DFT results

Calculations on trigonal AgB₃Re₂ (space group P3̄m1, #164) with r2SCAN+rVV10 yield a D_calc of 13.11 g/cm³, a decomposition energy ΔEd (compound minus competing phases) of 24 meV atom⁻¹, an E_coh of 6.67 eV per atom and a D(EF) of 0.26 per eV per atom. With r2SCAN+U, we obtain for Pb2MgMoO6 (space group Fm-3m) a D_calc of 8.32 g/cm³ and a decomposition energy ΔEd (compound minus competing phases) of 58 meV atom⁻¹. Calculations on BaGaC3 (space group P6/mmm) with DFT-r2SCAN yield a D_calc of 4.82 g/cm³, a decomposition energy ΔEd (compound minus competing phases) of -23 meV atom⁻¹, an E_coh of 5.84 eV per atom and a D(EF) of 0.33 per eV per atom. Calculations on Zn2BeO3 (space group Imm2) with r2SCAN+rVV10 yield a D_calc of 5.27 g/cm³, a decomposition energy ΔEd (compound minus competing phases) of 59 meV atom⁻¹ and an E_coh of 4.67 eV per atom. Calculations on hexagonal CSi₂Ti₆ (space group P6̄2m, #189) with DFT-r2SCAN yield a D_calc of 4.65 g/cm³, a decomposition energy ΔEd (compound minus competing phases) of 32 meV atom⁻¹, an E_coh of 5.70 eV per atom and a D(EF) of 0.36 per eV per atom. With DFT-r2SCAN, we obtain for tetragonal As₃CuHf₃Si₃ (space group P4/nmm, #129) a D_calc of 8.90 g/cm³, a decomposition energy ΔEd (compound minus competing phases) of 13 meV atom⁻¹, an E_coh of 5.25 eV per atom and a D(EF) of 0.19 per eV per atom. With DFT-r2SCAN, we obtain for C14 CaMg₂ a D_calc of 1.74 g/cm³, a decomposition energy ΔEd (compound minus competing phases) of -65 meV atom⁻¹ and a D(EF) of 0.50 per eV per atom. With r2SCAN+rVV10, we obtain for rhombohedral CaI₂Te₃Y₃ (space group R3m, #160) a D_calc of 5.39 g/cm³, a decomposition energy ΔEd (compound minus competing phases) of 40 meV atom⁻¹, an E_coh of 4.48 eV per atom and a D(EF) of 0.54 per eV per atom. With r2SCAN+U, we obtain for NaYCu2O4 (space group I4/mmm) a D_calc of 5.65 g/cm³ and a decomposition energy ΔEd (compound minus competing phases) of 81 meV atom⁻¹. Calculations on NiTe2O5 (space group C2/c) with r2SCAN+U yield a D_calc of 5.80 g/cm³ and a decomposition energy ΔEd (compound minus competing phases) of 60 meV atom⁻¹. Experimentally, NiTe2O5 (Pnma) has a density of 5.71 g/cm³ (single crystal). With DFT-r2SCAN, we obtain for hexagonal B₆MgTiZr (space group P6mm, #183) a D_calc of 4.43 g/cm³, a decomposition energy ΔEd (compound minus competing phases) of 26 meV atom⁻¹, an E_coh of 6.23 eV per atom and a D(EF) of 0.08 per eV per atom. Calculations on orthorhombic KO₁₀Ti₂TlV₂ (space group Pna2₁, #33) with r2SCAN+U yield a D_calc of 4.13 g/cm³ and a decomposition energy ΔEd (compound minus competing phases) of 5 meV atom⁻¹. Calculations on tetragonal AgCdHgInS₄ (space group I4̄, #82) with r2SCAN+rVV10 yield a D_calc of 5.57 g/cm³, a decomposition energy ΔEd (compound minus competing phases) of 20 meV atom⁻¹ and an E_coh of 3.04 eV per atom. With r2SCAN+rVV10, we obtain for rhombohedral As₂Ba₄Pd (space group R3̄m, #166) a D_calc of 5.52 g/cm³, a decomposition energy ΔEd (compound minus competing phases) of 153 meV atom⁻¹, an E_coh of 3.76 eV per atom and a D(EF) of 0.39 per eV per atom. Calculations on hexagonal Co₅Ge₃ (space group P6̄2m, #189) (ISPIN = 1) with DFT-r2SCAN yield a D_calc of 8.91 g/cm³, an E_coh of 4.31 eV per atom and a D(EF) of 0.883 per eV per atom. Calculations on β-H₂NiO₂ with r2SCAN+U+rVV10 yield a D_calc of 4.07 g/cm³ and a decomposition energy ΔEd (compound minus competing phases) of -15 meV atom⁻¹. In experiments on it, the density is 3.97 g/cm³ (β). With r2SCAN+D4, we obtain for monoclinic AsBiO₂S (space group P2₁/c, #14) a D_calc of 6.08 g/cm³. With DFT-r2SCAN, we obtain for tetragonal Br₂CdSe₂Zn₂ (space group P4̄m2, #115) a D_calc of 4.79 g/cm³, a decomposition energy ΔEd (compound minus competing phases) of 55 meV atom⁻¹ and an E_coh of 2.56 eV per atom. Calculations on monoclinic AgGaHgTe₃ (space group Cm, #8) with DFT-r2SCAN yield a D_calc of 6.52 g/cm³, a decomposition energy ΔEd (compound minus competing phases) of 17 meV atom⁻¹ and an E_coh of 2.44 eV per atom. Calculations on rhombohedral AgBi₅Te₂ (space group R3̄m, #166) with r2SCAN+rVV10 yield a D_calc of 8.83 g/cm³, a decomposition energy ΔEd (compound minus competing phases) of 22 meV atom⁻¹, an E_coh of 2.71 eV per atom and a D(EF) of 0.058 per eV per atom. With r2SCAN+U, we obtain for galaxite (Al₂MnO₄) a D_calc of 4.15 g/cm³ and a decomposition energy ΔEd (compound minus competing phases) of -35 meV atom⁻¹. In the lab, it shows a density of 4.078 g/cm³ (galaxite, spinel, 298 K, X-ray diffraction). Calculations on hexagonal Ru₃W (space group P6₃/mmc, #194) with DFT-r2SCAN yield a D_calc of 14.40 g/cm³, a decomposition energy ΔEd (compound minus competing phases) of -3 meV atom⁻¹, an E_coh of 6.77 eV per atom and a D(EF) of 1.00 per eV per atom. With r2SCAN+rVV10, we obtain for LiTi2Te4 (space group P-3m1) a D_calc of 5.78 g/cm³, a decomposition energy ΔEd (compound minus competing phases) of 13 meV atom⁻¹, an E_coh of 3.98 eV per atom and a D(EF) of 0.54 per eV per atom. Calculations on rhombohedral Ga₂HgS₂ (space group R3̄m, #166) with r2SCAN+rVV10 yield a D_calc of 5.68 g/cm³, a decomposition energy ΔEd (compound minus competing phases) of 43 meV atom⁻¹ and an E_coh of 3.17 eV per atom.